Computed values

* lanthanum palladium arsenide La2PdAs2 (P63/mmc), Ni_Pd, 1 of 6 replaced: r2SCAN unit-cell parameter a 4.376 Å, lattice constant c 15.20 Å, mean distance between the dopant and its 3 nearest neighbours 2.411 Å, volumetric strain based on volume per atom -0.860 %
* La-Pd-Ga compound LaPdGa (P-6m2), Pt_Pd, x_Pt = 8.33%: r2SCAN unit-cell parameter a 4.466 Å, lattice constant c 3.998 Å, mean distance between the dopant and its 3 nearest neighbours 2.576 Å, volumetric strain based on volume per atom 0.053 %
* SnGe5Te6 (Cm): r2SCAN unit-cell parameter a 7.849 Å, cell parameter along the b axis 4.234 Å, lattice constant c 20.92 Å
* MoWSe2Te2 (P-3m1): r2SCAN+D3(BJ) unit-cell parameter a 3.407 Å, lattice constant c 27.26 Å
* MgSiO3 post-perovskite (Cmcm), Sc substituting for Mg, 1 in 6: HSE06 unit-cell parameter a 2.689 Å, cell parameter along the b axis 9.226 Å, lattice constant c 6.663 Å, mean distance between the dopant and its 8 nearest neighbours 2.247 Å, volumetric strain based on volume per atom 2.199 %
* InAl3PAs3 (P3m1): r2SCAN unit-cell parameter a 4.039 Å, lattice constant c 13.34 Å
* La-Pt-Ag compound LaPt4Ag (F-43m), Cd_Ag, 1 of 4 replaced: r2SCAN unit-cell parameter a 7.647 Å, mean distance between the dopant and its 16 nearest neighbours 3.209 Å, volumetric strain based on volume per atom 0.385 %
* Sc-Ir-Cu-Zn compound Sc4IrCu2Zn (R-3m): r2SCAN unit-cell parameter a 4.599 Å, lattice constant c 22.59 Å
* Zr-Pd-Ga compound ZrPd6Ga (P4/mmm), In_Pd (next to 2 Ga, 8 Pd and 2 Zr), 1 of 24 replaced: r2SCAN unit-cell parameter a 3.964 Å, lattice constant c 7.904 Å, mean distance between the dopant and its 12 nearest neighbours 2.850 Å, volumetric strain based on volume per atom 1.166 %
* GdNiGa4 (P21/m): PBEsol unit-cell parameter a 4.068 Å, cell parameter along the b axis 6.462 Å, lattice constant c 7.856 Å
* beryllium cadmium selenide BeCdSe2 (I-42d), Ga_Be, 1 of 8 replaced: r2SCAN unit-cell parameter a 5.783 Å, lattice constant c 11.00 Å, mean distance between the dopant and its 4 nearest neighbours 2.529 Å, volumetric strain based on volume per atom 3.308 %
* LiInSe2 (I41/amd): r2SCAN unit-cell parameter a 5.615 Å, lattice constant c 11.18 Å
* In8P5As2Sb (Amm2), Se_As (site 2 of 2), x_Se = 16.7%: r2SCAN unit-cell parameter a 8.543 Å, cell parameter along the b axis 8.578 Å, lattice constant c 12.11 Å, mean distance between the dopant and its 4 nearest neighbours 2.728 Å, volumetric strain based on volume per atom 0.836 %
* L12 AuCu3 (Pm-3m): r2SCAN unit-cell parameter a 3.735 Å, mass density 12.36 g/cm^3, ⟨d_NN⟩ 2.641 Å, smallest interatomic separation 2.641 Å; vs lab value: a = 3.748 Å (Cu3Au I, 291 K, X-ray diffraction)
* Ga4NP2As (Cm), C_N, 1 of 4 replaced: r2SCAN unit-cell parameter a 12.37 Å, cell parameter along the b axis 3.671 Å, lattice constant c 6.540 Å, mean distance between the dopant and its 4 nearest neighbours 2.024 Å, volumetric strain based on volume per atom 0.164 %
* cubic titanium trialuminide, Ag_Ti, 1 of 8 replaced: r2SCAN unit-cell parameter a 3.968 Å, mean distance between the dopant and its 12 nearest neighbours 2.824 Å, volumetric strain based on volume per atom 0.920 %
* silver aluminum sulfide (AgAlS2) (Fdd2): HSE06 unit-cell parameter a 8.113 Å, cell parameter along the b axis 8.113 Å, lattice constant c 10.38 Å, mass density 3.867 g/cm^3, ⟨d_NN⟩ 2.338 Å, average nearest-neighbor distance around Al (CN = 4) 2.259 Å; vs lab value: AgAlS2 (chalcopyrite, I-42d): density = 3.94 g/cm³
* silver copper indium telluride Ag3CuIn4Te8 (P-4): r2SCAN unit-cell parameter a 6.435 Å, lattice constant c 12.79 Å
* silica (SiO2) (I41/amd): HSE06 unit-cell parameter a 7.121 Å, lattice constant c 17.76 Å
* scandium selenide ScSe5 (Cmcm), Te_Se (3-fold site), 1 of 30 replaced: r2SCAN+D3(BJ) unit-cell parameter a 3.540 Å, cell parameter along the b axis 14.38 Å, lattice constant c 12.23 Å, mean dopant–nearest-neighbour distance 2.473 Å, volumetric strain based on volume per atom 1.209 %
* CdNa2Ge2S6 (Cc): r2SCAN unit-cell parameter a 7.339 Å, cell parameter along the b axis 12.69 Å, lattice constant c 11.66 Å
* Sn2Pb3SeTe4 (Imm2): r2SCAN unit-cell parameter a 4.515 Å, cell parameter along the b axis 6.403 Å, lattice constant c 22.89 Å, mass density 7.268 g/cm^3, ⟨d_NN⟩ 3.083 Å, smallest interatomic separation 2.996 Å
* In4Te2SeS (R3m), Sn_In (site 1 of 4), 1 of 16 replaced: r2SCAN+D3(BJ) unit-cell parameter a 4.158 Å, lattice constant c 51.16 Å, mean distance between the dopant and its 4 nearest neighbours 2.895 Å, volumetric strain based on volume per atom 0.668 %
* scheelite-type yttrium orthovanadate (I41/a), La_V, 1 of 4 replaced: PBEsol unit-cell parameter a 5.229 Å, lattice constant c 11.13 Å, mean distance between the dopant and its 4 nearest neighbours 2.282 Å, volumetric strain based on volume per atom 9.041 %
* Mg-Pd-Sn compound Mg5Pd4Sn (P4/mmm): r2SCAN unit-cell parameter a 3.127 Å, lattice constant c 17.68 Å, mass density 6.396 g/cm^3, ⟨d_NN⟩ 2.764 Å, smallest interatomic separation 2.718 Å
* zirconium rhodium germanide Zr4RhGe (I422): r2SCAN unit-cell parameter a 6.603 Å, lattice constant c 5.455 Å
* Cu4Sr2GeAs3 (C222), Hf_Sr, 1 of 6 replaced: r2SCAN unit-cell parameter a 5.961 Å, cell parameter along the b axis 5.916 Å, lattice constant c 10.36 Å, mean distance between the dopant and its 16 nearest neighbours 3.283 Å, volumetric strain based on volume per atom -1.248 %
* Ti2WSi2C5 (R3m), N_C (site 5 of 5), x_N = 20%: r2SCAN unit-cell parameter a 3.138 Å, lattice constant c 41.20 Å, mean distance between the dopant and its 4 nearest neighbours 2.041 Å, volumetric strain based on volume per atom -1.961 %
* barium scandium titanium oxide Ba3ScTi2O9 (P-3m1): r2SCAN unit-cell parameter a 5.737 Å, lattice constant c 7.039 Å, mass density 5.765 g/cm^3, ⟨d_NN⟩ 2.146 Å, average nearest-neighbor distance around Ba (CN = 12) 2.871 Å
* Rh-Cu-Zn compound RhCuZn6 (Pmm2): r2SCAN unit-cell parameter a 4.262 Å, cell parameter along the b axis 5.288 Å, lattice constant c 4.735 Å
* cesium chromium telluride CsCrTe2 (R3m): r2SCAN unit-cell parameter a 4.196 Å, lattice constant c 25.91 Å
* Ti-Sn compound Ti5Sn3 (P63/mcm), Sc_Ti (15-fold site), 1 of 20 replaced: PBEsol unit-cell parameter a 7.985 Å, lattice constant c 5.397 Å, mean distance between the dopant and its 15 nearest neighbours 3.222 Å, volumetric strain based on volume per atom 0.896 %